CoNi₄Pt₃ [No. 123]; r2SCAN; local magnetic moment on Co 2.09 μ_B
YRuRh [Imma]; r2SCAN; mean atoms-in-molecules (AIM) basin volume for Y 14.4 Å^3; mean atoms-in-molecules (AIM) basin volume for Ru 19.0 Å^3; mean atoms-in-molecules (AIM) basin volume for Rh 19.5 Å^3
LaAu2In2 [P4/nmm]; r2SCAN; plasma energy 4.83 eV; rms electron group velocity at E_F 6.26 ×10⁵ m/s; figure of merit ρ_0λ 14.3 ×10⁻¹⁶ Ω m²; minimum plasma energy ħω_p 4.26 eV; ω_p,max 5.08 eV; best-axis ρλ 12.7 ×10⁻¹⁶ Ω m²
Mg₂Au₄ZnIn [No. 166]; r2SCAN; formation energy per atom -0.4 eV/atom
K₃Na₃NiF₈ [No. 166]; r²SCAN+U; E above hull 50 meV/atom; density 2.84 g/cc
YRuSb₂ [No. 129]; r2SCAN; B_0 87 GPa
LaRhTiO₆ [No. 5]; r2SCAN; average Bader charge of La 2.29 e; average Bader charge of Rh 1.83 e; average Bader charge of Ti 2.31 e; average Bader charge of O -1.07 e
Mg₃Ru₂RhSn₃ [No. 189]; r2SCAN; energy width ΔE of the hyperbolic window 0.00 eV; mean imaginary dielectric constant ε₂ due to interband transitions at wavelengths of 800 to 2500 nm 37